Simulation summary

diamond cubic silicon, complex of a Cu interstitial and Ge on a lattice site, spin magnetic moments of 0 and 1 μB in charge states +1 and 0, respectively by HISS (remark: depends on the cell's size; such values missed their lab check) -> relaxation energy in charge state +1, from the equilibrium geometry of charge state 0 0.01 eV, Huang–Rhys factor S for relaxation in charge state +1 from the geometry of charge state 0 0.23, effective phonon energy at charge +1, +1/0 configuration coordinate 37 meV, relaxation energy in charge state 0, from the equilibrium geometry of charge state +1 0.01 eV, Huang–Rhys factor S for relaxation in charge state 0 from the geometry of charge state +1 0.23, effective phonon energy at charge 0, +1/0 configuration coordinate 36 meV
alpha-quartz silica (P3_221), complex of a H interstitial and a F dopant on an O site, total magnetic moment 0 μB for q = +2 and 1 μB for q = +1, metastable configuration at q = +1 by r²SCAN (remark: one charge is never the lowest (negative U); the pair isn't bound at some charges; from an extrapolated curve; such values missed their lab check) -> relaxation energy in charge state +1, from the equilibrium geometry of charge state +2 3.15 eV
wurtzite aluminum nitride, Pd dopant on an Al site, spin magnetic moments of 1 and 2 μB in charge states +2 and +1, respectively by HSE06 (remark: such values missed their lab check) -> relaxation energy in charge state +2, from the equilibrium geometry of charge state +1 0.54 eV, Huang–Rhys factor S for relaxation in charge state +2 from the geometry of charge state +1 8.4, effective phonon energy at charge +2, +2/+1 configuration coordinate 51 meV, relaxation energy in charge state +1, from the equilibrium geometry of charge state +2 0.61 eV, Huang–Rhys factor S for relaxation in charge state +1 from the geometry of charge state +2 9.2, effective phonon energy at charge +1, +2/+1 configuration coordinate 54 meV
hafnium silicate (I4_1/amd), N dopant on an O site, spin magnetic moments of 0 and 1 μB in charge states +1 and 0, respectively by DD-r2SCAN (remark: one charge is never the lowest (negative U); the same atoms are lower as another defect; the spin is unsure; a lower electronic state was found; such values missed their lab check) -> relaxation energy in charge state +1, from the equilibrium geometry of charge state 0 2.22 eV, relaxation energy in charge state 0, from the equilibrium geometry of charge state +1 5.33 eV
cubic yttria, O interstitial, spin magnetic moments of 1 and 0 μB in charge states +1 and 0, respectively by DD-r2SCAN (remark: from an extrapolated curve; such values missed their lab check) -> relaxation energy in charge state +1, from the equilibrium geometry of charge state 0 1.53 eV, Huang–Rhys factor S for relaxation in charge state +1 from the geometry of charge state 0 51
m-zirconium dioxide, Au dopant on a Zr site, spin magnetic moments of 1 and 0 μB in charge states 0 and -1, respectively by r²SCAN (remark: one charge is never the lowest (negative U); from an extrapolated curve; such values missed their lab check) -> relaxation energy in charge state 0, from the equilibrium geometry of charge state -1 0.96 eV, Huang–Rhys factor S for relaxation in charge state 0 from the geometry of charge state -1 25
diamond-cubic germanium, In–vacancy pair, spin magnetic moments of 0 and 1 μB in charge states -1 and -2, respectively by HISS (remark: it has rearranged away from the named sites; the spin is unsure; such values missed their lab check) -> relaxation energy in charge state -1, from the equilibrium geometry of charge state -2 0.02 eV, Huang–Rhys factor S for relaxation in charge state -1 from the geometry of charge state -2 1.2, effective phonon energy at charge -1, -1/-2 configuration coordinate 18 meV, relaxation energy in charge state -2, from the equilibrium geometry of charge state -1 0.02 eV, Huang–Rhys factor S for relaxation in charge state -2 from the geometry of charge state -1 1.3, effective phonon energy at charge -2, -1/-2 configuration coordinate 18 meV
antiferrodistortive STO, Rh dopant on a Ti site, spin magnetic moments of 2 and 1 μB in charge states +1 and 0, respectively by r²SCAN (remark: depends on the cell's size; may include a distortion of the host itself; such values missed their lab check) -> relaxation energy in charge state +1, from the equilibrium geometry of charge state 0 0.68 eV, Huang–Rhys factor S for relaxation in charge state +1 from the geometry of charge state 0 13, effective phonon energy at charge +1, +1/0 configuration coordinate 37 meV, relaxation energy in charge state 0, from the equilibrium geometry of charge state +1 0.74 eV, Huang–Rhys factor S for relaxation in charge state 0 from the geometry of charge state +1 14, effective phonon energy at charge 0, +1/0 configuration coordinate 39 meV